Calculated properties

Formula  Symmetry  Case  Functional  Remark  Result
CdMg2Pb  F-43m, No. 216  -  PBE  -  density of states N(E) averaged over approximately E_F ± 0.2 eV 0.405 states/eV per atom
ordered PtGe0.5Si0.5  Pmn21, No. 31  +0.75% biaxial strain in the (010) plane  PBE  doubtful: the k-mesh, or the interpolation on it, may be too coarse  density of states N(E) averaged over approximately E_F ± 0.2 eV 0.254 states/eV per atom
LaRu3Si2  P6/mmm, No. 191  -  PBEsol  -  density of states N(E) averaged over approximately E_F ± 0.2 eV 0.930 states/eV per atom
Ba2Pd4PSb3  P4mm  -  PW91  -  density of states N(E) averaged over approximately E_F ± 0.2 eV 0.480 states/eV per atom
NbRh  Pmma  -2% uniaxial strain along [010]  PBE  -  density of states N(E) averaged over approximately E_F ± 0.2 eV 0.977 states/eV per atom; mean Fermi speed 4.167 10⁵ m/s
ordered CuCl0.5I0.5  R-3m, No. 166  -  PBEsol+D3(BJ)  doubtful  density of states N(E) averaged over approximately E_F ± 0.2 eV 0.100 states/eV per atom
L10 AuCu  P4/mmm  -  MS2  -  density of states N(E) averaged over approximately E_F ± 0.2 eV 0.295 states/eV per atom
Ni2Pd3PtSi3  Amm2, No. 38  -  LDA  -  density of states N(E) averaged over approximately E_F ± 0.2 eV 0.217 states/eV per atom
HfNi2Si2  I4/mmm  +1% biaxial strain in the (001) plane  PBEsol  -  density of states N(E) averaged over approximately E_F ± 0.2 eV 0.493 states/eV per atom; E(ε) − E(0) 1.595 meV atom⁻¹; average in-plane normal stress (+ tensile, − compressive) 2.130 GPa
titanium(III) oxyfluoride  R-3m, No. 166  +1% biaxial strain in the (0001) plane  PBEsol  -  density of states N(E) averaged over approximately E_F ± 0.2 eV 0.724 states/eV per atom; spin polarization near the Fermi level 93.67 %; largest single-site spin moment (m_max) 0.903 μ_B; E(ε) − E(0) 1.281 meV atom⁻¹; average in-plane normal stress (+ tensile, − compressive) 2.303 GPa
ordered Hf0.5Ti0.5NbSi2  Pm, No. 6  +1.5% biaxial strain in the (100) plane  LDA  -  density of states N(E) averaged over approximately E_F ± 0.2 eV 0.525 states/eV per atom
ZrHfN2  Pmmn  -2.25% uniaxial strain along [010]  PBE  -  density of states N(E) averaged over approximately E_F ± 0.2 eV 0.252 states/eV per atom; E(ε) − E(0) 9.666 meV atom⁻¹; tension-positive uniaxial stress -11.52 GPa
SiTe6Ti2  C2/m, No. 12  -  rev-vdW-DF2  -  density of states N(E) averaged over approximately E_F ± 0.2 eV 0.421 states/eV per atom
Cu2Mo2NiRu3  C222, No. 21  -  SCAN  -  density of states N(E) averaged over approximately E_F ± 0.2 eV 0.881 states/eV per atom
TaW3  Pm-3n  +2% biaxial strain in the (110) plane  LDA  -  density of states N(E) averaged over approximately E_F ± 0.2 eV 0.679 states/eV per atom; E(ε) − E(0) 15.67 meV atom⁻¹; average in-plane normal stress (+ tensile, − compressive) 7.680 GPa
AuSbSn8  C222, No. 21  +1.5% biaxial strain in the (100) plane  PBEsol  doubtful  density of states N(E) averaged over approximately E_F ± 0.2 eV 0.526 states/eV per atom
RuMoN2  R-3m  -  optB88-vdW  -  density of states N(E) averaged over approximately E_F ± 0.2 eV 0.797 states/eV per atom; mean Fermi speed 4.027 10⁵ m/s
Pd2PtSi4Zr  Pm, No. 6  at 8 GPa  PBE  -  density of states N(E) averaged over approximately E_F ± 0.2 eV 0.298 states/eV per atom
PtSi2Ti  Pmn21, No. 31  +3% biaxial strain in the (001) plane  PBE  -  density of states N(E) averaged over approximately E_F ± 0.2 eV 0.399 states/eV per atom; E(ε) − E(0) 20.12 meV atom⁻¹; average in-plane normal stress (+ tensile, − compressive) 6.573 GPa
TiTaSi2  Immm  -  r2SCAN  -  density of states N(E) averaged over approximately E_F ± 0.2 eV 0.428 states/eV per atom; mean Fermi speed 5.932 10⁵ m/s
B2LuRh3  P6/mmm, No. 191  -  r2SCAN  -  density of states N(E) averaged over approximately E_F ± 0.2 eV 0.378 states/eV per atom
ZrTiNbN3  P3m1  +1.8% shear strain between [11-20] and [0001]  r2SCAN  -  density of states N(E) averaged over approximately E_F ± 0.2 eV 0.385 states/eV per atom
HfZrAs3Se  P4mm  +3% biaxial strain in the (110) plane  LDA  -  density of states N(E) averaged over approximately E_F ± 0.2 eV 0.202 states/eV per atom; E(ε) − E(0) 26.88 meV atom⁻¹; average in-plane normal stress (+ tensile, − compressive) 7.279 GPa
FeCoPtNi5  P4/mmm  +2.4% uniaxial strain along [110]  PBEsol  -  density of states N(E) averaged over approximately E_F ± 0.2 eV 1.207 states/eV per atom; spin polarization near the Fermi level -70.50 %; largest single-site spin moment (m_max) 2.835 μ_B